Computed values

Within DFT (PBEsol), the (11-20) Br6 Cd1 Sb1 Tl1 surface (P312) (3.6 Å thin film) is found to have an ionization potential of 6.4 eV.
the (010) Co1 P1 Te1 surface (Pca2₁) (17.4 Å thin film) was studied in WC, where its ionization potential equals 4.9 eV.
Within DFT (PBEsol), the (100) Br1 F2 K1 Pb1 surface (Cmcm) (8.9 Å thin film) is found to have an ionization potential of 6.2 eV.
Within r2SCAN meta-GGA, the (11-20) Al1 O6 Sc1 Y2 surface (R-3) (10.9 Å thin film) is found to have an ionization potential of 6.2 eV.
Within r2SCAN meta-GGA, the (11-20) surface of Ca3SeC3 (P-6m2) (6.1 Å film) is found to have an ionization potential of 3.2 eV.
the (100) orthorhombic AgInS₂ surface (14.0 Å thin film) was studied in vdW-DF2, where its ionization potential equals 6.0 eV.
The (100) surface of KAuBr3 (C2/m) (16.2 Å film) was studied in optB88-vdW, where its ionization potential equals 5.8 eV.
the (11-20) K1 La1 S2 surface (R-3m) (8.5 Å thin film) was studied in DFT (PBEsol), where its ionization potential equals 4.5 eV.
the (111) Cd1 O1 surface (Pm-3n) (3.6 Å thin film) was studied in DFT (PBEsol), where its ionization potential equals 6.0 eV.
the (010) Ca6 Se1 Te5 surface (C2/m) (19.8 Å thin film) was studied in vdW-DF3-opt2, where its ionization potential equals 4.6 eV.
Within r2SCAN meta-GGA, the (11-20) Al5 As1 P2 Sb2 surface (R3m) (8.2 Å thin film) is found to have an ionization potential of 5.3 eV.
A freestanding sheet of Co1 I1 Te1 (C2/m) (3 monolayers) was studied in r²SCAN+rVV10, where its ionization potential equals 5.0 eV.
Within LDA+SOC, a sheet of ZrPtSSe3 (Cm) (1 layer) (remark: doubtful) is found to have an ionization potential of 5.5 eV.
Within rVV10, the (0001) surface of MgSnP (R-3m) (9.1 Å film) is found to have an ionization potential of 3.3 eV.
the (010) Bi1 Se3 Sn1 surface (P2₁/m) (4.0 Å thin film) was studied in WC, where its ionization potential equals 4.4 eV.
the (010) S2 Y1 surface (C2/m) (4.3 Å thin film) was studied in HSE06 hybrid DFT, where its ionization potential equals 6.0 eV.
Within vdW-DF3-opt2, the (010) surface of Sr5CaO6 (C2/m) (5.4 Å film) is found to have an ionization potential of 3.1 eV.
the (100) As1 O5 Ta1 surface (P4/n) (6.6 Å thin film) was studied in HSE06 hybrid DFT, where its ionization potential equals 9.3 eV.
Within r2SCAN meta-GGA, the (110) H6 Li1 Na2 Rh1 surface (Fm-3m) (7.6 Å thin film) is found to have an ionization potential of 5.7 eV.
A (11-20) film of ZnAlPS (about 13 Å thick (on the ordered crystal's own axes), with N for the outermost P) was studied in sX-LDA, where its ionization potential equals 5.9 eV.
Within r2SCAN meta-GGA, the (010) Cd1 Pb5 Se6 surface (C2/m) (6.4 Å thin film) is found to have an ionization potential of 4.4 eV.
Within HSE06 hybrid DFT, the (100) ordered Ge₀.₂₅Si₀.₇₅ surface (P-4m2) (5.8 Å layer with hydrogen surface passivation) is found to have an ionization potential of 5.1 eV.
Within DFT-LDA, the (110) Cu1 Se3 Tl1 Zr1 surface (Cmcm) (3.7 Å thin film) is found to have an ionization potential of 4.7 eV.
Within r²SCAN+D4, the (100) surface of CaLa2ThN4 (I4/mmm) (10.2 Å film) is found to have an ionization potential of 2.8 eV.
Within DFT (PBEsol), the (100) Ag1 Ga1 O2 surface (Pna2₁) (10.9 Å thin film) is found to have an ionization potential of 5.6 eV.
A freestanding sheet of Ba1 Bi2 F12 (P-1) (layer count 1) was studied in HISS, where its ionization potential equals 13.2 eV.
The (001) surface of PbSnSe2 (Cmmm) (15.1 Å film) was studied in HSE06 hybrid DFT, where its ionization potential equals 4.3 eV.
Within optB88-vdW, the (001) Ba1 F6 Si1 surface (Fm-3m) (12.8 Å thin film) is found to have an ionization potential of 8.3 eV.
A neutral tellurium-on-selenium antisite defect (Te_{Se}) (site 2 of 4) in a sheet of Hf2 Pt1 Se4 Te2 (27-atom simulation cell) was studied in DFT (PBEsol), where its ionization potential equals 4.6 eV.
the (010) Ba1 C2 Ca1 O6 surface (P2₁/m) (5.2 Å thin film) was studied in r²SCAN+D3(BJ)-ATM, where its ionization potential equals 6.3 eV.
the (110) ordered Sn₀.₅Ge₀.₅O₂ surface (I4₁md) (9.2 Å thin film) was studied in HISS, where its ionization potential equals 10.0 eV.
the (11-20) Al2 Ga2 N1 P3 surface (R3m) (7.3 Å thin film) was studied in DFT-LDA, where its ionization potential equals 5.7 eV.